DFT results

ωB97X-D3(BJ) predicts that the transition state of the gas-phase oxidative addition Rh(acac) + HF → RhH(acac)F (singlet path; acac: acetylacetonate) has a F-H distance (breaking bond) of 1.32 Å, a F-H Mayer bond order (breaking bond) of 0.34, a Rh-F distance (forming bond) of 2.05 Å, a Rh-F Mayer bond order (forming bond) of 0.42, a Rh-H distance (forming bond) of 1.56 Å and a Rh-H Mayer bond order (forming bond) of 0.65.